Calculated properties

## Mo(110)-(2×1)-O (θ = 1/2, 3-fold hollow sites), N atom (in C6H16NSi; bonded to 2 C and Si) of reacted SiH3(NiPr2) (split into C6H16NSi (on O) and H (on Mo)), coverage 0.89 per nm²
r2SCAN ΔSCF on r2SCAN+rVV10 geometries results
remark: not checked against measurements; other products may be lower
initial-state part of the N 1s shift (relative to N bonded to 2 C and Si in gaseous SiH3(NiPr2), after adding the adsorbate-free surface's work function): 1.31 eV

## polar o-Hf0.5Zr0.5O2 with 3.12% of the cations replaced by Ca and 1.56% of the O sites left vacant as compensation, (111) film at -1% biaxial strain, one quasi-random Zr16Hf15CaO63 cell, uniform polarization reversal with the polar and spacer layers swapping roles
r2SCAN results
remark: the same calculation in r2SCAN+rVV10 missed its lab check; real films switch at far lower fields
intrinsic coercive field from the path's steepest slope (forward): 9.7 MV/cm
intrinsic coercive field from the path's steepest slope (backward): 8.6 MV/cm

## isolated slab of 6 cation layers cleaved from bulk brookite TiO2 parallel to (001), indexed on a 9.2 × 5.4 × 5.1 Å cell, with 1 H2O taken up on each face per 50 Å² cell
one-shot HSE06 on r2SCAN+rVV10 orbitals and geometries results
remark: not checked against measurements; these methods wrongly put other TiO2 phases below rutile
energy relative to the bulk rutile (P42/mnm) phase and free H2O at 0 K: 130.5 meV per cation
energy of the crystal that it was cut from relative to the bulk rutile (P42/mnm) phase: -42.7 meV per cation

## a-InGaZnO4 (cooling rate 3 K/ps), O atom (neighbours Ga at 1.83 Å (which has 4 O), In at 2.05 Å (5 O), In at 2.23 Å (6 O)), defect-free, quenched sample 5
r2SCAN ΔSCF results
remark: not checked against measurements; a learned potential made the glass
core-level O 1s binding-energy shift (relative to its element's mean in the defect-free film): -0.33 eV